Calculated properties

cubic BaNbF6 [Fm-3m] was studied in SOGGA, where its average volume per atom equals 23 Å³ per atom.
Within vdW-DF-cx, orthorhombic Ni6Pd2Sn3Sb [Pmm2] is found to have an electronic DOS in a window of about ±0.4 eV centered on the Fermi energy of 0.647 states/eV per atom.
Within HSE, rhombohedral MgPb3Se2Te2 [R3m] (ε_biax = -1% in the (10-10) plane) is found to have an average volume per atom of 29 Å³ per atom.
Within SCAN, triclinic Pb3HgSe4 [P1] is found to have an electron band mass of 0.27 m_e.
L10 FePd [P4/mmm] (120° spin spiral) was studied in GGA-PBEsol, where its computed Eg equals 0.0 eV.
Within GW (G₀W₀@r2SCAN), trigonal Cs2LiCrBr6 [P-3m1] (spin-parallel state) is found to have a computed Eg of 4.3 eV.
Within r²SCAN, monoclinic Pb5SnS6 [P2/m] (at a pressure of 3 GPa) is found to have a unit-cell parameter a of 7.174 Å, a unit-cell parameter b of 4.141 Å, a unit-cell edge length c of 10.14 Å, a calculated density of 7.424 g/cm^3, an average distance from each atom to its closest neighbor of 2.912 Å and a min. S–1NN distance of 2.884 Å.
Within BEEF-vdW, monoclinic FePd2Ni6 [C2/m] is found to have an electronic DOS in a window of about ±0.2 eV centered on the Fermi energy of 1.088 states/eV per atom, a spin polarization near EF of -72.20 % and a largest atomic spin magnetic moment of 2.930 μB.